DFT results

When the reaction Ru(cyclo[CH2CHCHCHCHCH])(PhEt)* → Ru(PhEt)* + cyclo[CH2CHCHCHCHCH]* on Ru(10-15) (PhEt: ethylbenzene) is calculated with rev-vdW-DF2, the Ru-C bond length in the transition state (breaking bond) is 3.15 angstrom, the magnitude of the imaginary frequency at the transition state in the rigid-slab approximation is 79 1/cm, the net Bader charge of the adsorbate at the transition state is -0.81 e and the zero-point energy contribution to the forward activation barrier is 0.02 eV.
When the reaction RuCp2* → Ru(Cp)* + (Cp)* on Al-terminated RuAl(100) precovered with 22.3 Ru per nm² (1.61 nm² cell) is calculated with rev-vdW-DF2 (remark: the program warned about an electronic state; the search may have missed a lower arrangement of the layer), the Ru-C bond length in the transition state (breaking bond) is 2.86 angstrom, the magnitude of the imaginary frequency at the transition state in the rigid-slab approximation is 35 1/cm, the net Bader charge of the adsorbate at the transition state is -0.84 e and the zero-point energy contribution to the forward activation barrier is 0.01 eV.